Computed values

monoclinic InNbO4, substitutional Li impurity at the In site (Li_In), 1 in 8 by MS1 (remark: doubtful: it includes the strain energy of another functional's geometry) → ΔE_sub 3.1 eV
AuGaS2 [R-3m], As substituting for S, 1 in 14 by PBEsol → ΔE_sub 1.9 eV
L12 SnNi3, Re at the Sn position, 1 in 8 by r2SCAN → ΔE_sub 0.8 eV
hP12-WB2 [P6_3/mmc, no. 194], substitutional Mn impurity at the W site (Mn_W), 1 in 16 by HSE06 → ΔE_sub 2.4 eV
ZrSnS2Se2 [Cm, no. 8], substitutional Ta impurity at the Sn site (Ta_Sn) (5-fold site), 1 in 4 by BEEF-vdW (remark: doubtful: it includes the strain energy of another functional's geometry) → ΔE_sub -1.7 eV
Ag9Cu3Sn4 [Pm, no. 6], substitutional Pb impurity at the Sn site (Pb_Sn) (site 4 of 4), 1 in 8 by PET-OMAD-S (machine-learned potential) → ΔE_sub 0.6 eV
In6GaAs7 [I-4m2], Pb substituting for In (site 1 of 3), 1 in 12 by PET-OMAD-S (machine-learned potential) → ΔE_sub 1.1 eV
beta-InSe, substitutional W impurity at the In site (W_In), 1 in 16 by r2SCAN+D3(BJ) → ΔE_sub 4.0 eV
MgHfZn11 [P-1, no. 2], substitutional Al impurity at the Zn site (Al_Zn) (next to 10 Zn), 1 in 22 by r2SCAN → ΔE_sub 0.2 eV
1T-PtSe2 [P-3m1, no. 164], substitutional Ta impurity at the Pt site (Ta_Pt), 1 in 18 by HSE06 (remark: doubtful: it includes the strain energy of another functional's geometry) → ΔE_sub -0.3 eV
chalcopyrite AgGaS2 [I-42d], Ge substituting for Ag, 1 in 8 by HSE06 (remark: doubtful: it includes the strain energy of another functional's geometry) → ΔE_sub 2.7 eV
Ba2Ag2SeTeF2 [P4mm], S substituting for Se, 1 in 4 by r2SCAN+D4 (remark: doubtful: it includes the strain energy of another functional's geometry) → ΔE_sub 0.0 eV
Nb5Se4 [I4/m, no. 87], substitutional W impurity at the Nb site (W_Nb) (12-fold site), 1 in 15 by optB88-vdW (remark: doubtful: it includes the strain energy of another functional's geometry) → ΔE_sub 1.1 eV
Ag3AsO4 [P-43n, no. 218], substitutional Na impurity at the As site (Na_As), 1 in 4 by PBEsol → ΔE_sub 4.0 eV
Ta6VRu [I4/mmm], Ag substituting for Ru, 1 in 4 by r2SCAN → ΔE_sub 2.6 eV
NaUO3 [Pnma], N substituting for O (4-fold site), 1 in 24 by MACE-MPA-0 (machine-learned potential) → ΔE_sub 3.6 eV
CuGa5Te8 [C2, no. 5], substitutional Sb impurity at the Te site (Sb_Te) (site 1 of 4), 1 in 24 by r2SCAN+SOC (remark: doubtful: it includes the strain energy of another functional's geometry) → ΔE_sub 0.7 eV
Hf5Te4 [I4/m, no. 87], substitutional S impurity at the Te site (S_Te), 1 in 12 by HSE06 (remark: doubtful: it includes the strain energy of another functional's geometry) → ΔE_sub -0.8 eV
Ta3B2 [P4/mbm], P substituting for B, 1 in 12 by r2SCAN → ΔE_sub -0.2 eV
CrN [I4/mmm, no. 139], substitutional Mn impurity at the Cr site (Mn_Cr), 1 in 16 by PBEsol → ΔE_sub 0.4 eV
In3S4 [I4_1/amd, no. 141], substitutional Pt impurity at the In site (Pt_In) (4-fold site), 1 in 12 by PBEsol → ΔE_sub -0.1 eV
ordered BaMg2In1.5Ga0.5 [C222, no. 21], substitutional Au impurity at the In site (Au_In) (4-fold site), 1 in 9 by PBEsol → ΔE_sub -0.8 eV
RuRh2Co2Al5 [Cm, no. 8], substitutional Cd impurity at the Al site (Cd_Al) (next to 6 Al, 3 Co, 4 Rh and 1 Ru), 1 in 15 by rVV10 (remark: doubtful: it includes the strain energy of another functional's geometry) → ΔE_sub 2.6 eV
monoclinic InVO4 [C2/m, no. 12], substitutional P impurity at the O site (P_O) (site 1 of 5), 1 in 32 by GAM (remark: doubtful: it includes the strain energy of another functional's geometry) → ΔE_sub 5.7 eV